Calculated properties

| compound | space group | theory | result |
|---|---|---|---|
| Sr3P2 | I-42d | r2SCAN+rVV10 | Sr–P nearest-neighbor distance 2.98 Å |
| NbPdBi | I4/mmm | DFT-r2SCAN | Nb–Pd nearest-neighbor distance 2.84 Å; Pd–Bi nearest-neighbor distance 2.93 Å |
| ZnPt(NH3)4(C2O4)2·4H2O | Immm | r2SCAN+rVV10 | H–O nearest-neighbor distance 0.98 Å; N–H nearest-neighbor distance 1.02 Å; C–O nearest-neighbor distance 1.24 Å; Zn–O nearest-neighbor distance 2.02 Å; N–Pt nearest-neighbor distance 2.05 Å |
| SrNbTeO6 | P-31c | DFT-r2SCAN | Nb–O nearest-neighbor distance 2.01 Å; Te–O nearest-neighbor distance 2.02 Å; Sr–O nearest-neighbor distance 2.58 Å |
| CaBi2O5 | C2/c, No. 15 | DFT-r2SCAN | Bi–O nearest-neighbor distance 2.06 Å; Ca–O nearest-neighbor distance 2.25 Å |
| CaPdSn6 | Amm2 | DFT-r2SCAN | Pd–Sn nearest-neighbor distance 2.81 Å; nearest-neighbour spacing d(Sn–Sn) 3.04 Å; Ca–Sn nearest-neighbor distance 3.34 Å |
| RbNpO2(CO3) | Pmn21, No. 31 | DFT-r2SCAN | C–O nearest-neighbor distance 1.28 Å; Np–O nearest-neighbor distance 1.83 Å; Rb–O nearest-neighbor distance 2.82 Å |
| La3Zn | P4/mmm, No. 123 | DFT-r2SCAN | La–Zn nearest-neighbor distance 3.24 Å; nearest-neighbour spacing d(La–La) 3.54 Å |